Computed values

According to HSE03, ZrNi4Sb [F-43m, No. 216] (+2.4% isotropic strain within the (001) plane) has a DOS within ~0.2 eV of EF of 0.159 states/eV per atom, a spin polarisation near the Fermi level of -4.42 % and a largest local spin magnetic moment μ_spin of 0.470 μ_B.